Calculated properties

1. O dangling bond (backed by two Hf) with Cl in place of the O near the interface of amorphous HfO2 on monolayer MoS2, a-HfO₂ side of interface 1, d = 1.2 Å: HSE06+D3(BJ) (remark: one site in one model; shallow levels aren't counted) stable charge state q for all Fermi levels in the gap of the MoS₂ monolayer 0.00 e